First-principles data

| formula | space group | system | theory | remark | result |
|---|---|---|---|---|---|
| polar orthorhombic HfO2 | Pca2_1 | In substitutional on Hf, M_tot = 2 μ_B at q = +1, M_tot = 1 μ_B at q = 0 | DFT-r2SCAN | the same atoms are lower as another defect; one charge would lose its carrier to a band; such energies were too low in their lab check | vertical emission energy for radiative electron capture at charge state +1 4.26 eV; vertical photoionisation energy for hole release from charge state +1 0.68 eV |
| CaF2 | Fm-3m | vacancy of Ca, net spin 1 μB at charge +1 and 0 μB at charge 0 | DFT-r2SCAN | a lower electronic state was found; such energies were too low in their lab check | vertical emission energy for radiative electron capture at charge state +1 4.92 eV; vertical photoionisation energy for hole release from charge state +1 3.11 eV |
| beta-Ga2O3 | - | P substitutional on O, O sublattice position coordinated by 4 Ga atoms, mean separation 2.01 Å, total spin magnetization 1 μB (charge state +4), 0 μB (charge state +3) | DD-r2SCAN | it has rearranged away from the named sites; one charge is never the lowest (negative U); the same atoms are lower as another defect; an unsure charge correction; the host also self-traps holes; such values missed their lab check | classical (Franck-Condon) emission energy for radiative hole capture at charge +3 0.91 eV; vertical photoionisation energy for hole release from charge state +4 4.28 eV |
| rutile TiO2 | - | Cu substitutional on Ti, M_tot = 1 μ_B at q = -2, M_tot = 0 μ_B at q = -3 | DFT-HSE06 | depends on the cell's size; the host also self-traps holes; such energies were too low in their lab check | classical (Franck-Condon) emission energy for radiative hole capture at charge -3 2.13 eV |
| 4H-SiC | - | Al substitutional on Si adjacent to a C-site vacancy, C at the h site, Si at the k site, total moment 0 μB for q = +1 and 1 μB for q = 0, metastable geometry for q = +1 | DFT-r2SCAN | such energies were too low in their lab check | vertical emission energy for radiative electron capture at charge state +1 0.69 eV; vertical defect-to-conduction-band transition energy, initial charge 0 1.54 eV; classical (Franck-Condon) emission energy for radiative hole capture at charge 0 1.07 eV; vertical photoionisation energy for hole release from charge state +1 1.92 eV |
| alpha-Al2O3 | R-3c | C substitutional on O, N↑ − N↓ equivalent to 1 μB at q = -1 and 0 μB at q = -2, higher-lying local minimum at q = -2 | DD-r2SCAN | such values missed their lab check | vertical emission energy for radiative electron capture at charge state -1 1.96 eV; vertical defect-to-conduction-band transition energy, initial charge -2 4.72 eV; classical (Franck-Condon) emission energy for radiative hole capture at charge -2 5.43 eV; vertical photoionisation energy for hole release from charge state -1 8.19 eV |
| zinc-blende SiGe | - | Ga substitutional on Si adjacent to a Ge-site vacancy, atomically ordered alloy, net magnetization 1 μB/cell (q = 0), 2 μB/cell (q = -1) | DD-r2SCAN | the same atoms are lower as another defect; the spin is unsure; such values missed their lab check | vertical emission energy for radiative electron capture at charge state 0 0.54 eV; vertical defect-to-conduction-band transition energy, initial charge -1 0.81 eV; classical (Franck-Condon) emission energy for radiative hole capture at charge -1 0.29 eV; vertical photoionisation energy for hole release from charge state 0 0.56 eV |
| β-Si3N4 | - | O substitutional on N adjacent to a N-site vacancy, N sites with 3 Si ligands, mean bond length 1.73 Å, and 3 Si ligands, mean bond length 1.74 Å, net spin moment 1 μB when the charge is -1 and 0 μB when it is -2 | HISS | such values missed their lab check | vertical emission energy for radiative electron capture at charge state -1 0.89 eV; vertical defect-to-conduction-band transition energy, initial charge -2 2.81 eV; classical (Franck-Condon) emission energy for radiative hole capture at charge -2 3.81 eV; vertical photoionisation energy for hole release from charge state -1 5.73 eV |
| Si | - | Ga substitutional adjacent to a Se substitutional, M_tot = 0 μ_B at q = +1, M_tot = 1 μ_B at q = 0 | DFT-HSE06 | such energies were too low in their lab check | vertical emission energy for radiative electron capture at charge state +1 0.14 eV; vertical defect-to-conduction-band transition energy, initial charge 0 0.22 eV; classical (Franck-Condon) emission energy for radiative hole capture at charge 0 0.92 eV; vertical photoionisation energy for hole release from charge state +1 1.00 eV |
| bixbyite In2O3 | Ia-3 | Se substitutional on O, M_tot = 1 μ_B at q = +5, M_tot = 0 μ_B at q = +4 | DD-r2SCAN | it has rearranged away from the named sites; one charge is never the lowest (negative U); an unsure charge correction; such values missed their lab check | vertical emission energy for radiative electron capture at charge state +5 1.90 eV |
| sinoite (Si2N2O) | - | B substitutional on Si, M_tot = 2 μ_B at q = +1, M_tot = 1 μ_B at q = 0 | DFT-HSE06 | such energies were too low in their lab check | vertical emission energy for radiative electron capture at charge state +1 5.43 eV; vertical photoionisation energy for hole release from charge state +1 1.17 eV |
| alpha-quartz SiO2 | - | O-site vacancy adjacent to the H interstitial, M_tot = 0 μ_B at q = +3, M_tot = 1 μ_B at q = +2 | HISS | one charge is never the lowest (negative U); the pair isn't bound at some charges; an unsure charge correction; such values missed their lab check | vertical emission energy for radiative electron capture at charge state +3 2.39 eV; vertical defect-to-conduction-band transition energy, initial charge +2 7.24 eV; classical (Franck-Condon) emission energy for radiative hole capture at charge +2 1.73 eV; vertical photoionisation energy for hole release from charge state +3 6.58 eV |